Simulation summary

Formula; Case; Method; Remark; Result
aqueous [Al(HO2)2(H2O)4]⁺; "octahedral, singlet, ligand bound by 2 O, protonated at O ×2; ligand, in any protonation state: peroxide"; ωB97M-V/SMD//B3LYP-D4 with no outer waters; -; "intrinsic atomic orbital (IAO) charge of the Al atom 1.48 e; average charge of one HO2 ligand from intrinsic atomic orbital analysis -0.61 e; IAO group charge averaged over the water ligands 0.18 e; partial charge on the most positive H atom from intrinsic atomic orbital analysis 0.448 e"
reaction Rh(acac)(CO)2* → Rh(CH3C(O)CHC(CH2)O)(CO)2* + H* on Rh(111) precovered with 6.4 CH3 per nm²; 1.57 nm² cell, acac: acetylacetonate; rev-vdW-DF2; the barrier may be too high, as the path starts above the reactants' lowest state; "C-H separation at the saddle point for the dissociating bond 1.54 angstrom; absolute value of the transition-state imaginary frequency, frozen slab 954 cm⁻¹; net adsorbate charge at the transition state from Bader analysis -0.67 e; zero-point energy correction to the forward activation energy -0.18 eV"
a-In–Ga–Zn–O with cation ratio In:Ga:Zn = 3:1:2; "H atom (of a hydroxyl; nearest O at 0.985 and 1.86 Å; its O has Zn at 2.02 Å (which has 4 O), In at 2.24 Å (5 O)) at interstitial H (charge -1; as a hydroxyl; nearest metals Zn at 2.4 Å, Zn at 2.4 Å, Zn at 2.6 Å, In at 2.6 Å and In at 2.7 Å)"; HSE06 on r2SCAN geometries; "such values missed their lab check, which had only other elements; a learned potential made the glass; it may ionize in a larger cell; metals trap two of the electrons, and in HSE06 such forms are almost never as stable as charge +1"; "²H NMR quadrupolar coupling parameter C_Q 0.242 MHz; electric field gradient asymmetry parameter 0.04"
SiH3 adsorbed on Ru(0001) precovered with 5.9 O per nm²; 1.02 nm² cell; r2SCAN+rVV10//rev-vdW-DF2; the same calculation in rev-vdW-DF2 missed its lab check on clean surfaces; "formation energy relative to SiH4(g) and H2(g) -2.30 eV; weakening of adsorption relative to the clean surface (positive if weaker) 0.68 eV"
aqueous [SnF2(OH)]⁻; trigonal pyramidal, singlet; B3LYP-D4/C-PCM with no outer waters; -; "O-H bond distance (most positive H) 0.970 angstrom; zero-point energy correction 37.9 kJ/mol; number of atoms coordinated to Sn 3"
a shorted capacitor of tetragonal (P4mm) BaTiO3 (001) between Ru-ended RuAl(001) electrodes; 16 cation planes thick, ending in TiO2 below and BaO above, CsCl-type RuAl strained to fit the film, abrupt single-domain model, polarized toward the top interface, at the interface that the polarization points away from; r2SCAN+rVV10; "not checked against measurements; the electrode is strained by up to 5.9%"; "interplanar distance from the film's interfacial cation layer to the nearest electrode plane 2.10 angstrom; interface-plane rumpling on the electrode side 0.00 angstrom; area-normalized Bader charge of the adjacent half-electrode 1.60 e/nm²; mean Bader charge q_Bader of the film's outermost O -1.19 e; signed distance from the film's outermost cation plane to its outermost oxygen atom (outward positive) 0.04 angstrom"
amorphous In-Ga-O with In:Ga = 3:1; "In atom (with a share of the trapped electrons; neighbours O at 2.07, 2.09, 2.09 and 2.31 Å; nearest metal Ga at 2.79 Å; 1.86 Å from the defect) at an O vacancy (charge 0; the missing O was bonded to 3 In and 1 Ga; nearest metals Ga at 1.6 Å, In at 1.9 Å, In at 2.4 Å, In at 2.5 Å and In at 3.7 Å)"; r2SCAN; "such values missed their lab check, which had only other elements; a learned potential made the glass"; "nuclear quadrupole interaction constant C_Q(¹¹⁵In) 184 MHz; electric field gradient asymmetry parameter 0.22"
4H-SiC(000-1) with single-bilayer steps and hydrogen passivation everywhere but the reaction site; "reaction SiCl2(g) → SiCl2* (addition to dangling bonds; the Si atom bridges the two sites) at an atom of a step's edge and the lower terrace's nearest (bare Si and bare C), cell cross-section 2.62 nm² parallel to the surface"; RPBE//r2SCAN+rVV10; "r2SCAN+rVV10 missed its lab check on barriers; a barrierless path may exist"; "activation energy from the adsorbed state 0.06 eV; apparent barrier referenced to separated reactants -0.68 eV; reverse barrier height Eb,rev 2.19 eV"